InGaZnO4 (amorphous, quench rate = 3 K/ps), O atom (neighbours Ga at 1.79 Å (which has 3 O), In at 2.08 Å (5 O), In at 2.13 Å (6 O); 3.31 Å from the defect) at an O vacancy holding one H (charge 0; as H on metal; the missing O was bonded to 1 In, 1 Ga and 2 Zn; nearest metals Ga at 2.0 Å, In at 2.1 Å, Zn at 2.1 Å, Ga at 2.9 Å and Zn at 3.3 Å) by LAK on r²SCAN geometries (remark: a learned potential made the glass; this form is never the stable one in HSE06) => net s spin on the atom (in its PAW sphere) 0.004 electrons, net p spin on the atom (in its PAW sphere) 0.052 electrons
amorphous gallium zinc oxide with an atomic Ga:Zn ratio of 1:2, Ga atom (neighbours O at 1.81, 1.82, 1.89 and 1.94 Å; nearest metal Zn at 2.86 Å; 3.39 Å from the defect) at an O vacancy holding one H (charge 0; as H on metal; the missing O was bonded to 2 Ga and 1 Zn; nearest metals Zn at 1.6 Å, Ga at 2.0 Å, Ga at 2.6 Å, Ga at 3.2 Å and Zn at 3.2 Å) by HSE06 on r²SCAN geometries (remark: a learned potential made the glass; it may ionize in a larger cell; this form is never the stable one in HSE06) => net s spin on the atom (in its PAW sphere) 0.003 electrons, net p spin on the atom (in its PAW sphere) 0.004 electrons, net d spin on the atom (in its PAW sphere) 0.001 electrons
amorphous In-Ga-Zn oxide (In:Ga:Zn = 2:1:3), O atom (neighbours Zn at 2.06 Å (which has 4 O), In at 2.20 Å (5 O), In at 2.24 Å (5 O), In at 2.53 Å (6 O), In at 2.54 Å (6 O); 2.89 Å from the defect) at an O vacancy with one H 2.1 Å away (charge 0; as H on metal; the missing O was bonded to 2 In, 1 Ga and 1 Zn; the metals nearest to the vacant site are In at 1.7 Å, In at 1.8 Å, Ga at 2.5 Å, Zn at 2.6 Å and Zn at 3.2 Å) by HSE06 on r²SCAN geometries (remark: a learned potential made the glass; this form is never the stable one in HSE06) => net s spin on the atom (in its PAW sphere) 0.004 electrons, net p spin on the atom (in its PAW sphere) 0.053 electrons
amorphous gallium zinc oxide with an atomic Ga:Zn ratio of 1:5, Zn atom (neighbours O at 1.92, 1.98, 2.02 and 2.06 Å; nearest metal Zn at 2.70 Å; 7.05 Å from the defect) at an O vacancy holding one H (charge 0; as H on metal; the missing O was bonded to 2 Ga and 1 Zn; nearest metals Ga at 1.9 Å, Ga at 2.1 Å, Zn at 2.5 Å, Zn at 2.8 Å and Zn at 2.8 Å) by HSE06 on r²SCAN geometries (remark: a learned potential made the glass; it may ionize in a larger cell; this form is never the stable one in HSE06) => net s spin on the atom (in its PAW sphere) 0.002 electrons, net p spin on the atom (in its PAW sphere) 0.000 electrons, net d spin on the atom (in its PAW sphere) 0.000 electrons
amorphous In-Ga-Zn oxide (In:Ga:Zn = 2:3:1), In atom (neighbours O at 2.09, 2.10, 2.10 and 2.25 Å; nearest metal Ga at 3.21 Å; 2.03 Å from the defect) with the most spin in its sphere at an O vacancy with one H 3.3 Å away (charge 0; as H on metal; the missing O was bonded to 2 In, 1 Ga and 1 Zn; the metals nearest to the vacant site are In at 1.9 Å, In at 2.0 Å, In at 2.6 Å, In at 2.8 Å and Ga at 3.4 Å) by HSE06 on r²SCAN geometries (remark: a learned potential made the glass; this form is never the stable one in HSE06) => net s spin on the atom (in its PAW sphere) 0.073 electrons, net p spin on the atom (in its PAW sphere) 0.036 electrons, net d spin on the atom (in its PAW sphere) 0.014 electrons
amorphous gallium zinc oxide with an atomic Ga:Zn ratio of 5:1, Ga atom (neighbours O at 1.82, 1.83, 1.88 and 1.96 Å; nearest metal Zn at 2.86 Å; 4.6 Å from the defect) at an O vacancy (charge +1; the missing O was bonded to 3 Ga; nearest metals Ga at 1.5 Å, Ga at 1.7 Å, Ga at 3.0 Å, Ga at 3.2 Å and Ga at 3.6 Å) by LAK on r²SCAN geometries (remark: a learned potential made the glass; this form is never the stable one in HSE06) => net s spin on the atom (in its PAW sphere) 0.002 electrons, net p spin on the atom (in its PAW sphere) 0.004 electrons, net d spin on the atom (in its PAW sphere) 0.002 electrons
amorphous indium gallium oxide with an atomic In:Ga ratio of 1:5, Ga atom (neighbours O at 1.87, 1.87 and 1.89 Å; nearest metal In at 2.95 Å; 1.66 Å from the defect) with the most spin in its sphere at an O vacancy holding one H (charge 0; as H on metal; the missing O was bonded to 1 In and 2 Ga; nearest metals Ga at 1.7 Å, In at 1.9 Å, Ga at 2.3 Å, Ga at 3.3 Å and In at 3.4 Å) by DFT-r2SCAN (remark: a learned potential made the glass; this form is never the stable one in HSE06) => net s spin on the atom (in its PAW sphere) 0.149 electrons, net p spin on the atom (in its PAW sphere) 0.109 electrons, net d spin on the atom (in its PAW sphere) 0.008 electrons
amorphous Ga2O3, O atom (neighbours Ga at 1.88 Å (which has 4 O), Ga at 1.89 Å (4 O), Ga at 2.09 Å (4 O); 2.35 Å from the defect) at an O vacancy with one H 2.5 Å away (charge 0; as H on metal; the missing O was bonded to 3 Ga; the metals nearest to the vacant site are Ga at 1.8 Å, Ga at 1.8 Å, Ga at 2.5 Å, Ga at 3.1 Å and Ga at 3.4 Å) by HSE06 on r²SCAN geometries (remark: a learned potential made the glass; this form is never the stable one in HSE06) => net s spin on the atom (in its PAW sphere) 0.009 electrons, net p spin on the atom (in its PAW sphere) 0.047 electrons
amorphous Ga-Zn oxide (Ga:Zn = 1:1), Ga atom (neighbours O at 1.85, 1.89 and 1.93 Å; H at 2.03 Å; nearest metal Zn at 2.95 Å; 1.92 Å from the defect) with the most spin in its sphere at an O vacancy holding one H (charge 0; as H on metal; the missing O was bonded to 3 Ga; nearest metals Ga at 1.9 Å, Ga at 2.0 Å, Ga at 2.4 Å, Zn at 2.9 Å and Zn at 3.4 Å) by LAK on r²SCAN geometries (remark: a learned potential made the glass; it may ionize in a larger cell; this form is never the stable one in HSE06) => net s spin on the atom (in its PAW sphere) 0.173 electrons, net p spin on the atom (in its PAW sphere) 0.097 electrons, net d spin on the atom (in its PAW sphere) -0.005 electrons
amorphous 3:1:1 indium-gallium-zinc oxide, O atom (neighbours In at 2.08 Å (which has 4 O), In at 2.21 Å (5 O), In at 2.32 Å (6 O), In at 2.34 Å (4 O); 3.19 Å from the defect) at an O vacancy holding one H (charge 0; as H on metal; the missing O was bonded to 1 In and 3 Zn; nearest metals Zn at 2.0 Å, Zn at 2.0 Å, In at 2.2 Å, Zn at 2.8 Å and In at 3.0 Å) by DFT-r2SCAN (remark: a learned potential made the glass; it may ionize in a larger cell; this form is never the stable one in HSE06) => net s spin on the atom (in its PAW sphere) 0.014 electrons, net p spin on the atom (in its PAW sphere) 0.101 electrons